compound	method	remark	segregation energy relative to the most stable site in bulk Ir (negative = favourable) [eV]
grain-boundary diffusion of Bi along the Σ11 (113)[11̄0] symmetric tilt boundary of fcc Ir	RPBE	the same calculation in r2SCAN missed its lab check	-1.00